We ran DFT-r2SCAN on Hf2FeRh [P4/mmm] and found that its unsigned on-site spin magnetic moment (Hf, w/ SOC) is 0.19 Bohr magnetons, its unsigned on-site spin magnetic moment (Fe, w/ SOC) is 1.55 Bohr magnetons and its total spin mag. moment incl. SO coupling is 0.82 μB per formula unit. We ran r2SCAN shifted to the HSE06 gap+SOC on rhombohedral SbI3 [R-3] and found that its calculated excess of the optical onset over the energy gap is 0.08 eV, its optical absorption edge at 10 μm⁻¹ (direct transitions only) is 2.34 eV, its direct absorption coefficient at 589 nm is 0.00 per μm and its photovoltaic efficiency limit of a 0.5 μm film from direct optical transitions is 16.5 %.